Computed values

At the PBE level, a rhombohedral ordered AlP0.5As0.5(11-20) slab (No. 160) (thickness t = 9.9 Å) shows a valence band maximum below the vacuum level of 5.59 eV.

According to PW91, MgHfTa2O8 (C2) has a calculated widest DOS gap near the Fermi level E_F of 3.778 eV and a calculated HOMO-LUMO gap of 3.778 eV.

At the LDA level, a 2D sheet of monoclinic ordered Sn0.5Ge0.5Se (No. 11) (1L) shows a CBM depth below vacuum of 4.26 eV.

According to PET-OMat-S (machine-learned potential), a rhombohedral ordered Cd0.5Zn0.5Se0.5Te0.5(11-20) slab (No. 160) (thickness t = 8.6 Å) has a specific surface energy of 0.23 J m⁻².